MnLiF3 (space group Pccn, No. 56) by HSE06 → net magnetic moment 1.00 μB/atom
ZnAg (space group Pm-3m, No. 221), constrained to the CuZn lattice by GGA-PBE → density of states within about 0.2 eV of the Fermi level 0.217 states/eV per atom, mean Fermi velocity 14.68 10⁵ m/s, shear modulus (Hill average) 54.77 GPa, Young's modulus (Hill average) 153.4 GPa, elastic constant C11 272.7 GPa, elastic constant C12 247.1 GPa